crystal  system  method  remark  result
(101) surface of α-cristobalite SiO₂ with a single-silanol density of 4.9 nm⁻²  surface O atom (bonded to H and Si, and to Hf of the adsorbate; 0.1 Å above the adsorbate-free surface's top heavy atom) beside the adsorbed product of the step Si-O-H* + HfCl4 → Si-O-HfCl3* + HCl (earlier: SiCl4 binds at O-H and loses Cl as HCl, then H2O replaces the grafted group's Cl with OH, releasing HCl (three times)), coverage 0.61 per nm²  r²SCAN ΔSCF on r²SCAN+rVV10 geometries  its lab check passed, but had no case like this; the product may have lower forms  binding energy E_b of the oxygen 1s level with respect to the vacuum level of the surface without adsorbates (calibrated to one measured line) 539.37 eV; ΔBE(O 1s) vs. the substrate peak 1.40 eV; initial-state term of ΔE_B(O 1s) relative to the substrate line 1.33 eV; final-state term of ΔE_B(O 1s) relative to the substrate peak 0.07 eV
(0001)-oriented α-Al₂O₃ with its surface hydroxylated to 15.3 bridging OH per nm²  surface O atom (bonded to 2 Al, and to Hf of the adsorbate; accepting an H bond from O; 0.1 Å above the adsorbate-free surface's top heavy atom) beside the adsorbed product of the step O-H* + Hf(MeCp)2Me(OMe) → O-Hf(MeCp)2(OMe)* + CH4, coverage 0.73 per nm²  PBEsol ΔSCF on r²SCAN+rVV10 geometries  its lab check passed, but had no case like this; the product may have lower forms  binding energy E_b of the oxygen 1s level with respect to the vacuum level of the surface without adsorbates (calibrated to one measured line) 533.65 eV; ΔBE(O 1s) vs. the substrate peak -0.69 eV